First-principles data

r2SCAN+D3(BJ)-ATM predicts that orthorhombic BiOSbSe2 (space group Cmc2_1, orthorhombic) (remark: doubtful: it includes the strain energy of another functional's geometry) has a ΔHf of -0.59 eV atom⁻¹.
HSE06+D3(BJ) predicts that monoclinic P2Te5 (space group C2/m, monoclinic) has a ΔHf of 0.13 eV atom⁻¹.